ordered Mg<sub>0.75</sub>Zn<sub>0.25</sub>Te (P-43m), Ag on the Mg site (Ag<sub>Mg</sub>), substitution level 1/12 | AM05 (remark: doubtful) | net magnetic moment of the simulation cell (spin only) 0.249 μB | maximum atom-resolved spin moment 0.025 μB
AgP<sub>2</sub>BiS<sub>6</sub>, Si on the P site (Si<sub>P</sub>) (site 1 of 2) in a sheet, substitution level 1/6 | HSE06 (remark: doubtful) | net magnetic moment of the simulation cell (spin only) 1 μB
LiNbO3-type zinc tin trioxide, Cu on the Zn site (Cu<sub>Zn</sub>), substitution level 1/8 | PBEsol | net magnetic moment of the simulation cell (spin only) 1.001 μB | maximum atom-resolved spin moment 0.610 μB
ordered CdS<sub>0.5</sub>Se<sub>0.5</sub> (P3m1), As on the S site (As<sub>S</sub>) (site 2 of 2), 12.5% As substitution | PBE+D3(BJ) (remark: doubtful: the moment doesn't fit the electron count, so bands are partly filled on this k-mesh) | net magnetic moment of the simulation cell (spin only) 0.555 μB | maximum atom-resolved spin moment 0.105 μB
3C-SiC (F-43m), N substituting for C, 3.7% N | PBE (remark: doubtful) | net magnetic moment of the simulation cell (spin only) 0.262 μB | maximum atom-resolved spin moment 0.002 μB
Ge3Si3N8 (R3), neutral N vacancy (next to 3 Si), 28-atom cell | PBE | net magnetic moment of the simulation cell (spin only) 0.999 μB | maximum atom-resolved spin moment 0.095 μB
WMoSSe<sub>3</sub> (P3m1), In on the Mo site (In<sub>Mo</sub>), substitution level 1/4 | PBE+D3(BJ) (remark: doubtful) | net magnetic moment of the simulation cell (spin only) 0.450 μB | maximum atom-resolved spin moment 0.094 μB
Cd4S3Se (P3m1), neutral Cd vacancy (site 1 of 4), 32-atom cell | PBEsol (remark: doubtful) | net magnetic moment of the simulation cell (spin only) 0.113 μB | maximum atom-resolved spin moment 0.033 μB
TiSiC<sub>2</sub> (Cm), P on the C site (P<sub>C</sub>) (site 8 of 8), substitution level 1/24 | r²SCAN | net magnetic moment of the simulation cell (spin only) 1 μB | maximum atom-resolved spin moment 0.101 μB
NaLiTaNbO<sub>6</sub> (R3), Cd on the Li site (Cd<sub>Li</sub>), substitution level 1/4 | PBE (remark: doubtful) | net magnetic moment of the simulation cell (spin only) 0.000 μB | maximum atom-resolved spin moment 0.000 μB
GaAl<sub>5</sub>N<sub>6</sub> (P31m), O on the N site (O<sub>N</sub>) (site 3 of 3), 16.7% O substitution | r2SCAN+D3(BJ) (remark: doubtful) | net magnetic moment of the simulation cell (spin only) 0.352 μB | maximum atom-resolved spin moment 0.019 μB
KAs<sub>4</sub>O<sub>6</sub>Cl (P6/mmm), Ge on the As site (Ge<sub>As</sub>), substitution level 1/12 | PBE | net magnetic moment of the simulation cell (spin only) 1 μB | maximum atom-resolved spin moment 0.200 μB
Ca<sub>3</sub>In<sub>2</sub>As<sub>4</sub> (Pnnm), neutral vacant Ca site (Va<sub>Ca</sub>) (10-fold site), periodic cell with 36 atoms | optB88-vdW (remark: doubtful) | net magnetic moment of the simulation cell (spin only) 0.171 μB | maximum atom-resolved spin moment 0.025 μB
BiSbSeTe2, Si substituting for Sb in a sheet, 1 in 4 | PW91 (remark: doubtful: the moment doesn't fit the electron count, so bands are partly filled on this k-mesh) | net magnetic moment of the simulation cell (spin only) 0.778 μB | maximum atom-resolved spin moment 0.134 μB
ordered AlAs<sub>0.5</sub>Sb<sub>0.5</sub> (P-4m2), neutral vacant Al site (Va<sub>Al</sub>) (next to 4 As), periodic cell with 32 atoms | SCAN (remark: doubtful) | net magnetic moment of the simulation cell (spin only) 0.259 μB | maximum atom-resolved spin moment 0.037 μB
AlBNP (P3m1), neutral B-on-P antisite, under -1% of biaxial strain in the (0001) plane (on the ordered crystal's own axes), 36-atom cell | PBE (remark: doubtful) | net magnetic moment of the simulation cell (spin only) 0.215 μB | maximum atom-resolved spin moment 0.033 μB
Ta<sub>3</sub>VO<sub>10</sub> (Amm2), Mo on the Ta site (Mo<sub>Ta</sub>) (site 3 of 3), substitution level 1/9 | r2SCAN+rVV10 | net magnetic moment of the simulation cell (spin only) 1 μB | maximum atom-resolved spin moment 0.659 μB
In3AlN4 (P3m1), neutral In vacancy (site 2 of 3), 32-atom cell | PBEsol (remark: doubtful: the moment doesn't fit the electron count, so bands are partly filled on this k-mesh) | net magnetic moment of the simulation cell (spin only) 2.78 μB | maximum atom-resolved spin moment 0.518 μB
Te<sub>2</sub>GeO<sub>6</sub> (P2<sub>1</sub>/c), F on the O site (F<sub>O</sub>) (site 1 of 3), 4.17% F substitution | PBEsol | net magnetic moment of the simulation cell (spin only) 1 μB | maximum atom-resolved spin moment 0.123 μB
matlockite-type BaFCl (P4/nmm), S on the Cl site (S<sub>Cl</sub>), substitution level 1/8 | PBEsol | net magnetic moment of the simulation cell (spin only) 1 μB | maximum atom-resolved spin moment 0.431 μB
BiSbSe<sub>3</sub> (R3m), Ge on the Sb site (Ge<sub>Sb</sub>), substitution level 1/7 | LDA (remark: doubtful) | net magnetic moment of the simulation cell (spin only) 0.029 μB | maximum atom-resolved spin moment 0.002 μB
hexagonal GST147 (P-3m1), Ti on the Sb site (Ti<sub>Sb</sub>) (site 1 of 2), 25% Ti substitution | r²SCAN | net magnetic moment of the simulation cell (spin only) 1 μB | maximum atom-resolved spin moment 0.826 μB
chromic bromide (R-3), neutral Br interstitial (Br<sub>i</sub>), periodic cell with 32 atoms | r2SCAN+rVV10 | net magnetic moment of the simulation cell (spin only) 23 μB | maximum atom-resolved spin moment 3.046 μB
zinc monoxide (F-43m), N on the O site (N<sub>O</sub>), 6.25% N substitution | r²SCAN | net magnetic moment of the simulation cell (spin only) 1 μB | maximum atom-resolved spin moment 0.298 μB